Within PBEsol, a neutral interstitial nitrogen atom in tetragonal Ba2MgAu4Si3 (P-4m2) (40-atom cell) is found to have a density of states within about 0.4 eV of the Fermi energy of 0.387 states/eV per atom.
hexagonal MnIr3 (P63/mmc) was studied in WC (remark: not the ground state), where its density of states within about 0.4 eV of the Fermi energy equals 1.057 states/eV per atom, its electron spin polarization in an energy window around EF equals 47.61 % and its highest spin magnetic moment among all atomic sites equals 2.236 μB.
A mercury dopant on a gallium site (site 2 of 5) in triclinic Rh3Ga5 (P-1) (1 in 20) was studied in r2SCAN+rVV10, where its density of states within about 0.4 eV of the Fermi energy equals 0.258 states/eV per atom.
A germanium dopant on a gallium site in tetragonal Y2PdGa (P4/mmm) (1 in 8) was studied in GAM, where its density of states within about 0.4 eV of the Fermi energy equals 0.665 states/eV per atom.